Calculated properties

PBEsol gives Co5Ga2Mn in I4/mmm, tetragonal a N(E) within ~0.2 eV of EF of 0.808 states/eV per atom, a spin polarization near EF of -37.44 % and a maximum atom-resolved spin moment of 2.722 μ_B. PBEsol predicts that vanadium tetraphosphide in C2/c, monoclinic (+1% (100) biaxial strain) has a N(E) within ~0.2 eV of EF of 0.459 states/eV per atom, an elastic strain energy of 2.287 meV/atom and a mean biaxial stress (tension positive) of 2.376 GPa. PBEsol predicts that B6MgTi2 in P6/mmm, hexagonal has a N(E) within ~0.2 eV of EF of 0.202 states/eV per atom. r2SCAN gives CoNiAl2 in P4/mmm a N(E) within ~0.2 eV of EF of 0.540 states/eV per atom and a ⟨vF⟩ of 3.659 10⁵ m/s. r2SCAN predicts that Hf2BiN in R3m has a N(E) within ~0.2 eV of EF of 0.420 states/eV per atom and a ⟨vF⟩ of 5.565 10⁵ m/s. r2SCAN+SOC gives As2Si2TaV in P4mm, tetragonal (+3.6% (110) biaxial strain, out-of-plane dimension fixed) a N(E) within ~0.2 eV of EF of 0.243 states/eV per atom. r2SCAN gives Ru4Pd4Ni in I4/mmm (+1% uniaxial strain along [001]) a N(E) within ~0.2 eV of EF of 1.435 states/eV per atom, an elastic strain energy of 0.966 meV/atom and a uniaxial stress (tension positive) of 2.357 GPa. r2SCAN predicts that FeSi-type chromium monogermanide (-0.75% [111] uniaxial strain) has a N(E) within ~0.2 eV of EF of 0.537 states/eV per atom, a spin polarization near EF of -38.83 % and a maximum atom-resolved spin moment of 2.090 μ_B. r2SCAN gives MnCo2Pb in Fm-3m (-1.5% uniaxial strain along [001]) a N(E) within ~0.2 eV of EF of 0.641 states/eV per atom, a ⟨vF⟩ of 3.978 10⁵ m/s, a spin polarization near EF of -24.08 %, a maximum atom-resolved spin moment of 3.583 μ_B, an elastic strain energy of 1.163 meV/atom and a uniaxial stress (tension positive) of -1.923 GPa. LDA gives GaMn2NPd in P4/mmm, tetragonal (remark: not the ground state) a N(E) within ~0.2 eV of EF of 0.671 states/eV per atom, a spin polarization near EF of -13.07 % and a maximum atom-resolved spin moment of 1.603 μ_B. LDA gives In3P2Sb in I4/mmm, tetragonal (under 2 GPa) a N(E) within ~0.2 eV of EF of 0.516 states/eV per atom. HSE06 gives Co3GePdSi3 in R3, rhombohedral (under 5 GPa) a N(E) within ~0.2 eV of EF of 0.295 states/eV per atom. MS-B86bl gives ordered Ta0.75Nb0.25 in Cmcm, orthorhombic a N(E) within ~0.2 eV of EF of 1.327 states/eV per atom. PBEsol predicts that Ru4Co2PtNi in Amm2 has a N(E) within ~0.2 eV of EF of 1.308 states/eV per atom, a spin polarization near EF of 1.46 %, a GH of 126.2 GPa, an E_VRH of 330.3 GPa, a maximum atom-resolved spin moment of 1.195 μ_B and a νH of 0.309. HISS gives Pd5Al in P4/mmm a N(E) within ~0.2 eV of EF of 0.562 states/eV per atom. SG4 predicts that AgBiCu2Se4 in I-42m, tetragonal has a N(E) within ~0.2 eV of EF of 0.591 states/eV per atom.